First-principles data

Q: What does DFT (PBEsol) give for MgCN2 (space group R-3m, rhombohedral) (shear strain of +1.5% between the [11-20] and [1-100] directions) (remark: without LO-TO splitting)?
A: The ω_max(Γ) is 2118 1/cm.

Task: estimate the rev-vdW-DF2 result for the Li-Nb-Os-Pb compound LiNbOsPb (space group F-43m, cubic) (remark: without LO-TO splitting).
Answer: ω_max(Γ) 370 1/cm

Task: estimate the hybrid DFT (HSE06) result for InAl4As2Sb3 (space group Cm, monoclinic) (+1% strain applied along the [010] axis) (remark: without LO-TO splitting).
Answer: ω_max(Γ) 345 1/cm

Q: What does PET-OMAD-S (machine-learned potential) give for Ta8AlGaGe2 (tantalum aluminum gallium germanide) (space group P422, tetragonal) (ε_biax = +1.2% in the (001) plane) (remark: without LO-TO splitting)?
A: The ω_max(Γ) is 417 1/cm.